Calculated properties

defect chalcopyrite HgIn2Te4 (I-4)
functional: Boltzmann equation in r2SCAN
wave-like tunneling fraction of the lattice thermal conductivity at 300 K from the Boltzmann transport equation with r2SCAN: 2.51 %
lattice thermal conductivity anisotropy ratio κ_max/κ_min at 300 K (BTE, r2SCAN): 1.01
smallest eigenvalue of the κ_L tensor at 300 K (r2SCAN-BTE): 1.54 W/(m K)
average phonon broadening relative to mode frequency at 300 K from the BTE with the r2SCAN functional: 1.57 %
Tr(κ_L)/3 (r2SCAN, T = 300 K): 1.5 W/(m K)